First-principles data

With PBEsol, we obtain for N2 O1 Si2 in Cmc2_1, orthorhombic (uniaxial [100] strain of -1.2%) an electron effective mass of 0.64 electron masses. Calculations on O2 Ti1 in P6_222, hexagonal (ε_biax = +2% in the (10-10) plane, all other strains zero) with GFN1-xTB (tight binding) (remark: doubtful) yield an electron effective mass of 2.12 electron masses. In experiments on unstrained O2 Ti1 (anatase, I41/amd), the electron mass is 1 m_e (smallest effective mass, slightly oxygen-deficient). Calculations on B5 N6 Sb1 in Cm, monoclinic (lattice parameters set to AlB5N6 values) with rev-vdW-DF2 yield an electron effective mass of 1.00 electron masses. With GFN1-xTB (tight binding), we obtain for ordered Ge0.1Si0.9 in Cm, monoclinic (uniaxial [010] strain of +1%) an electron effective mass of 0.37 electron masses. Calculations on InGaSSe in R3m with PBEsol+D3(BJ) yield an electron effective mass of 0.11 electron masses. Calculations on Mg2 O6 Sn1 Zr1 in P4/mmm, tetragonal with WC yield an electron effective mass of 0.24 electron masses. Calculations on As2 Ba2 Ca3 O2 in I4/mmm, tetragonal with PBE yield an electron effective mass of 0.56 electron masses. With PBEsol, we obtain for ordered Ga0.75Al0.25N in Amm2, orthorhombic (uniaxial [010] strain of +1%) an electron effective mass of 0.19 electron masses. With PBEsol+D3(BJ), we obtain for Al2SeS in P-6m2 (remark: doubtful) an electron effective mass of 0.71 electron masses. Calculations on As2 Ge1 K2 in Ibam, orthorhombic ((001)-plane biaxial strain: +3%) with PBE (remark: doubtful) yield an electron effective mass of 1.08 electron masses. With r2SCAN, we obtain for Al1 K1 O6 Zr2 in Amm2, orthorhombic an electron effective mass of 0.62 electron masses. Calculations on Mg6TeS2Se3 in C2 with PBEsol yield an electron effective mass of 0.20 electron masses. Calculations on ordered Sn0.2Si0.8C in R3m, rhombohedral with PBE yield an electron effective mass of 0.39 electron masses. With PBE, we obtain for ordered AlP0.5As0.5 in R3m, rhombohedral an electron effective mass of 0.33 electron masses. With PBE, we obtain for Lu1 Sc1 Se8 Ta2 in Cm, monoclinic ((010)-plane biaxial strain: -1.5%) an electron effective mass of 0.44 electron masses. With mBJ, we obtain for ordered Mg0.4Zn0.6O in R3m, rhombohedral (at a pressure of 4 GPa) an electron effective mass of 0.39 electron masses.